[PW6B95-D3(BJ)//ωB97X-D3(BJ)] the gas-phase ligand exchange NbF5 + Al(CH3)3 → Nb(CH3)F4 + Al(CH3)2F (remark: not checked against measurements): enthalpy of the singlet transition state for step 2 of 2 relative to the separated reactants at 298 K = -84.6 kJ mol⁻¹
[ωB97M-V//ωB97X-D3(BJ)] gas-phase ligand exchange Ir(C2H4)2Cp + AlH3 → IrH(C2H4)2 + AlH2Cp (remark: not checked against measurements; one step's saddle wasn't found in DFT): enthalpy of the singlet transition state for step 1 of 2 relative to the separated reactants at 298 K = 37.9 kJ mol⁻¹
[ωB97M-V//ωB97X-D3(BJ)] gas-phase reaction Hf(CH3O)(MeCp)2(CH3) + Si(NH2)4 → Hf(MeCp)2(CH3)(NH2) + Si(NH2)3(OCH3), second reactant: a molecular model of an amino group; surface modeled: silicon nitride (remark: not checked against measurements): enthalpy of the singlet transition state for step 2 of 2 relative to the separated reactants at 298 K = 32.2 kJ mol⁻¹
[PBE0-D3(BJ)//ωB97X-D3(BJ)] reaction of IrF6 with HI to form IrF5I and HF in the gas phase (remark: the same calculation in ωB97M-V missed its lab check on activation energies; strong spin-orbit coupling is left out): transition-state enthalpy at 298 K (relative to the separated reactants, quartet path, step 1 of 2) = 18.4 kJ/mol
[PW6B95-D3(BJ)//ωB97X-D3(BJ)] gas-phase reaction Mo(MeCp)(CO)2(NO) + Si(NH2)4 → Mo(NH2)(CO)2(NO) + Si(NH2)3(cyclo[C(CH3)CHCHCHCH]), second reactant: a molecular model of an amino group; surface modeled: silicon nitride (remark: not checked against measurements; another of the model's groups binds in the highest saddle, which may lie too low): enthalpy of the singlet transition state for step 1 of 2 relative to the separated reactants at 298 K = 151.1 kJ mol⁻¹
[PW6B95-D3(BJ)//ωB97X-D3(BJ)] reaction Rh(acac) + SiH2Cl2 → Rh(SiH2Cl)(acac)Cl in the gas phase, acac: acetylacetonate (remark: the same calculation in ωB97M-V missed its lab check on activation energies; a ground state's spin is unsure): enthalpy of the singlet transition state for step 2 of 2 relative to the separated reactants at 298 K = -154.6 kJ mol⁻¹
[ωB97M-V//ωB97X-D3(BJ)] gas-phase silylation WH2Cp2 + SiH4 → WH2(SiH3)Cp + CpH (remark: not checked against measurements; strong spin-orbit coupling is left out): enthalpy of the singlet transition state for step 1 of 2 relative to the separated reactants at 298 K = 184.8 kJ mol⁻¹
[PBE0-D3(BJ)//ωB97X-D3(BJ)] the gas-phase ligand exchange Ru(EtCp)2 + Al(CH3)3 → Ru(EtCp)(CH3) + Al(EtCp)(CH3)2 (remark: not checked against measurements): enthalpy of the singlet transition state for step 2 of 2 relative to the separated reactants at 298 K = 194.7 kJ mol⁻¹
[ωB97M-V//ωB97X-D3(BJ)] the gas-phase ligand exchange HfCl4 + Zn(C2H5)2 → Hf(C2H5)Cl3 + Zn(C2H5)Cl (remark: not checked against measurements; the saddle lies below the separated products; part of the path wasn't followed, so the barrier may be higher): ΔH‡(298 K) from separated reactants on the singlet surface = -24.9 kJ mol⁻¹
[PW6B95-D3(BJ)//ωB97X-D3(BJ)] insertion channel of the gas-phase SiF2 + HfCl4 reaction leading to Hf(SiClF2)Cl3 (remark: the same calculation in ωB97M-V missed its lab check on activation energies; DFT didn't confirm the whole path): enthalpy of the singlet transition state for step 1 of 2 relative to the separated reactants at 298 K = -37.8 kJ mol⁻¹
[PBE0-D3(BJ)//ωB97X-D3(BJ)] homogeneous gas reaction in which WF6 and BH3 swap ligands to yield WHF5 and BH2F (remark: not checked against measurements): enthalpy of the singlet transition state for step 1 of 2 relative to the separated reactants at 298 K = 27.3 kJ mol⁻¹
[PBE0-D3(BJ)//ωB97X-D3(BJ)] gas-phase ligand exchange MoH2Cp2 + AlCl3 → MoH2CpCl + AlCpCl2 (remark: not checked against measurements): enthalpy of the singlet transition state for step 2 of 2 relative to the separated reactants at 298 K = 89.2 kJ mol⁻¹
[PW6B95-D3(BJ)//ωB97X-D3(BJ)] insertion channel of the gas-phase GeH2 + GeH4 reaction leading to GeH3GeH3 (remark: the same calculation in ωB97M-V missed its lab check on activation energies; part of the path wasn't followed, so the barrier may be higher): ΔH‡(298 K) from separated reactants on the singlet surface = -39.9 kJ mol⁻¹
[PBE0-D3(BJ)//ωB97X-D3(BJ)] homogeneous gas reaction in which BF3 and BCl3 swap ligands to yield BClF2 and BCl2F (remark: not checked against measurements): enthalpy of the singlet transition state for step 2 of 2 relative to the separated reactants at 298 K = 57.7 kJ mol⁻¹
[PBE0-D3(BJ)//ωB97X-D3(BJ)] reaction of MoO2Br2 with N2H4 to form MoO2(NH2NH)Br and HBr in the gas phase (remark: the same calculation in ωB97M-V missed its lab check on activation energies): enthalpy of the singlet transition state for step 2 of 2 relative to the separated reactants at 298 K = -11.8 kJ mol⁻¹
[PBE0-D3(BJ)//ωB97X-D3(BJ)] homogeneous gas reaction in which RhCl(PF3)2 and SiH2Cl2 swap ligands to yield RhH(PF3)2 and SiHCl3 (remark: not checked against measurements): enthalpy of the singlet transition state for step 1 of 2 relative to the separated reactants at 298 K = -65.3 kJ mol⁻¹